Crystal, Symmetry, Case, Theory, Remark, ⁶⁹Ga isotropic hyperfine coupling [MHz], "b(⁶⁹Ga) (axial hf term, A∥ = a + 2b) [MHz]"
β-Ga2O3, #12, "Te substituting for O (TeO), charge +1, spin 1/2, on the O site with 3 Ga at a mean 1.91 Å, about Cs symmetry, nucleus: Ga with 4 O at 1.82 to 1.89 Å, 3.12 Å from the atom with the most spin, mean of 2 alike", HSE, this charge is never the stable one; the isotropic part lacks core polarization, -28.3, 0.96
wurtzite GaN, P63mc, "In on Ga's site next to a vacancy of Ga, charge -1, spin 1, about Cs symmetry, nucleus: Ga with 4 N at 1.92 to 1.95 Å, 1.92 Å from the atom with the most spin, mean of 2 alike", HSE, the isotropic part lacks core polarization, -51.2, 0.52
3C-GaP, -, "Mn substituting for Ga (MnGa), charge 0, spin 2, about C3v symmetry, nucleus: Ga with 4 P at 2.33 to 2.36 Å, 3.9 Å from the atom with the most spin, mean of 6 alike", HSE, the isotropic part lacks core polarization, 16.7, 0.88
zinc blende AsGa, #216, "Ga-O pair (GaAs–OAs), charge 0, spin 1/2, about C1 symmetry, nucleus: Ga with 4 Ga at 2.37 to 2.50 Å, part of the defect and with the most spin", DD-PBE0 on HSE06 geometries, the isotropic part lacks core polarization, -37.0, 71.3
InGaZnO4, P2/m, "vanadium (V, which isn't a vacancy) on Ga's site, Ga and Zn ordered in rows, charge 0, spin 1, about Cs symmetry, nucleus: Ga with 5 O at 1.87 to 2.17 Å, 3.32 Å from the atom with the most spin, mean of 2 alike", r²SCAN on HSE06 geometries, the isotropic part lacks core polarization; in a test radical the isotropic part was over 25% off the all-electron value, 13.1, 0.62